At the PBEsol on HSE06 geometries level, the La–H complex (La_Zr–H_i) in tetragonal ZrSiO4 in #141 (charge -1, spin 1/2, about C1 symmetry, nucleus: Zr with 8 O at 2.15 to 2.36 Å, with the most spin) (remark: this charge is never the stable one) shows a ∫(ρ↑ − ρ↓) dV over the atom's Voronoi cell of 0.523 electrons.
At the HSE06 on r2SCAN geometries level, an H atom (neighbours Ga at 1.63 Å (which has 3 O), Zn at 1.78 Å (3 O), In at 2.37 Å (4 O); nearest O at 2.69 and 2.90 Å) at an O vacancy holding two H (charge 0; as two H on metals; the missing O was bonded to 1 In, 1 Ga and 1 Zn; nearest metals Ga at 1.7 Å, Zn at 2.1 Å, In at 2.2 Å, Zn at 3.4 Å and Ga at 3.5 Å) in amorphous In-Ga-Zn oxide (In:Ga:Zn = 2:1:2) (remark: such values missed their lab check, which had only other elements; a learned potential made the glass) shows a ²H quadrupolar coupling constant (C_Q) of 0.063 MHz and an electric field gradient asymmetry parameter of 0.50.